r2SCAN+U gives a random solid solution of V<sub>0.25</sub>In<sub>1.75</sub>O<sub>3</sub> (space group #167) a mean sizes of spin moments in atomic spheres (V) of 1.54 μB. r2SCAN+U predicts that a random alloy of CaV0.75Sn0.25O3 (space group Pnma) has a mean sizes of spin moments in atomic spheres (V) of 0.77 μB. r2SCAN+U+rVV10 gives a random solid solution of VMo<sub>0.75</sub>P<sub>0.25</sub>O<sub>5</sub> (space group #85) a mean sizes of spin moments in atomic spheres (V) of 0.50 μB. r2SCAN+U gives a substitutionally disordered alloy of Y2MoTiO7 (space group I41/a) a mean sizes of spin moments in atomic spheres (Mo) of 1.11 μB. r2SCAN predicts that a random solid solution of Cr<sub>3</sub>Ge<sub>0.75</sub>Ir<sub>0.25</sub> (space group #223) has a mean sizes of spin moments in atomic spheres (Cr) of 2.33 μB. r2SCAN gives a random solid solution of Zr<sub>0.875</sub>Mn<sub>0.125</sub>O<sub>2</sub> (space group #14) a mean sizes of spin moments in atomic spheres (Mn) of 2.52 μB. r2SCAN gives a random solid solution of InGdO<sub>3</sub> (space group #206) a mean sizes of spin moments in atomic spheres (Gd) of 6.84 μB. r2SCAN+rVV10 predicts that a random solid solution of Cd<sub>0.5</sub>Mn<sub>0.5</sub>Se (space group #186) has a mean sizes of spin moments in atomic spheres (Mn) of 4.27 μB. r2SCAN+rVV10 gives a random alloy of Zn0.867Cr0.133Te (space group F-43m) a mean sizes of spin moments in atomic spheres (Cr) of 3.63 μB. r2SCAN predicts that a random solid solution of MnAl<sub>0.5</sub>Ir<sub>0.5</sub> (space group #123) has a mean sizes of spin moments in atomic spheres (Mn) of 3.52 μB. r2SCAN gives a random solid solution of Mn<sub>0.75</sub>Rh<sub>0.25</sub>Sn<sub>2</sub> (space group #140) a mean sizes of spin moments in atomic spheres (Mn) of 3.60 μB and a mean sizes of spin moments in atomic spheres (Rh) of 0.13 μB. r2SCAN gives a random solid solution of Ti<sub>0.25</sub>Mn<sub>0.75</sub>B<sub>2</sub> (space group #191) a mean sizes of spin moments in atomic spheres (Mn) of 2.92 μB and a mean sizes of spin moments in atomic spheres (Ti) of 0.08 μB. r2SCAN+U predicts that a random alloy of Mo0.25Mn0.75O2 (space group P42/mnm) has a mean sizes of spin moments in atomic spheres (Mn) of 3.00 μB, a mean sizes of spin moments in atomic spheres (Mo) of 0.58 μB and a mean sizes of spin moments in atomic spheres (O) of 0.06 μB. r2SCAN+U gives a random alloy of BaMo0.7Zr0.3(PO4)2 (space group P-1) a mean sizes of spin moments in atomic spheres (Mo) of 1.10 μB. r2SCAN gives a random solid solution of Ga<sub>1.75</sub>Rh<sub>0.25</sub>Se<sub>3</sub> (space group #9) a mean sizes of spin moments in atomic spheres (Rh) of 0.31 μB. r2SCAN+rVV10 predicts that a random solid solution of Pb<sub>0.25</sub>Mn<sub>0.75</sub>Se (space group #225) has a mean sizes of spin moments in atomic spheres (Mn) of 4.38 μB. r2SCAN gives a random alloy of Ni0.233Co0.767Al (space group Pm-3m) a mean sizes of spin moments in atomic spheres (Co) of 0.68 μB and a mean sizes of spin moments in atomic spheres (Ni) of 0.22 μB. r2SCAN gives a random solid solution of Mn<sub>0.5</sub>Sc<sub>0.5</sub>CoSi (space group #62) a mean sizes of spin moments in atomic spheres (Mn) of 3.57 μB, a mean sizes of spin moments in atomic spheres (Sc) of 0.11 μB and a mean sizes of spin moments in atomic spheres (Co) of 0.49 μB. r2SCAN predicts that a random solid solution of V<sub>3</sub>Si<sub>0.25</sub>Sn<sub>0.75</sub> (space group #223) has a mean sizes of spin moments in atomic spheres (V) of 0.92 μB. r2SCAN+U gives a random alloy of Ni0.333Mg0.667Ta2O6 (space group P42/mnm) a mean sizes of spin moments in atomic spheres (Ni) of 1.71 μB. r2SCAN+U gives a random alloy of YTi0.375Al0.625O3 (space group Pnma) a mean sizes of spin moments in atomic spheres (Ti) of 0.66 μB. r2SCAN gives a random solid solution of Ca<sub>1.5</sub>Sr<sub>2.5</sub>IrO<sub>6</sub> (space group #167) a mean sizes of spin moments in atomic spheres (Ir) of 0.46 μB and a mean sizes of spin moments in atomic spheres (O) of 0.05 μB. r2SCAN gives a random solid solution of Co<sub>2</sub>Fe<sub>0.25</sub>Hf<sub>0.75</sub>Al (space group #225) a mean sizes of spin moments in atomic spheres (Co) of 0.93 μB, a mean sizes of spin moments in atomic spheres (Hf) of 0.17 μB and a mean sizes of spin moments in atomic spheres (Fe) of 2.98 μB. r2SCAN predicts that a random alloy of Nb1.167V3.833Se4 (space group I4/m) has a mean sizes of spin moments in atomic spheres (V) of 1.70 μB and a mean sizes of spin moments in atomic spheres (Nb) of 0.31 μB. r2SCAN+U predicts that a random solid solution of GdNi<sub>0.25</sub>Fe<sub>0.75</sub>O<sub>3</sub> (space group #62) has a mean sizes of spin moments in atomic spheres (Gd) of 6.86 μB, a mean sizes of spin moments in atomic spheres (Fe) of 3.85 μB and a mean sizes of spin moments in atomic spheres (Ni) of 1.04 μB. r2SCAN+U predicts that a random alloy of CaV0.5Fe0.5O3 (space group Pnma) has a mean sizes of spin moments in atomic spheres (Fe) of 3.89 μB and a mean sizes of spin moments in atomic spheres (O) of 0.07 μB. r2SCAN predicts that a random solid solution of Co<sub>2</sub>Fe<sub>0.75</sub>Zr<sub>0.25</sub>Al (space group #225) has a mean sizes of spin moments in atomic spheres (Co) of 1.18 μB, a mean sizes of spin moments in atomic spheres (Fe) of 2.96 μB, a mean sizes of spin moments in atomic spheres (Zr) of 0.23 μB and a mean sizes of spin moments in atomic spheres (Al) of 0.07 μB. r2SCAN+rVV10 gives a random solid solution of Sn<sub>0.857</sub>Mo<sub>0.143</sub>S<sub>2</sub> (space group #164) a mean sizes of spin moments in atomic spheres (Mo) of 0.53 μB. r2SCAN gives a random solid solution of Sc<sub>0.5</sub>Mn<sub>0.5</sub>Se (space group #225) a mean sizes of spin moments in atomic spheres (Mn) of 4.29 μB and a mean sizes of spin moments in atomic spheres (Sc) of 0.10 μB. r2SCAN+U gives a random alloy of GdTi0.25Mn0.75O3 (space group Pnma) a mean sizes of spin moments in atomic spheres (Gd) of 6.85 μB, a mean sizes of spin moments in atomic spheres (Mn) of 3.64 μB and a mean sizes of spin moments in atomic spheres (Ti) of 0.06 μB. r2SCAN gives a random alloy of Cr0.5Ni0.5B (space group Cmcm) a mean sizes of spin moments in atomic spheres (Ni) of 0.09 μB and a mean sizes of spin moments in atomic spheres (Cr) of 0.91 μB. r2SCAN+U gives a random solid solution of ZnV<sub>0.5</sub>Al<sub>1.5</sub>O<sub>4</sub> (space group #141) a mean sizes of spin moments in atomic spheres (V) of 1.53 μB.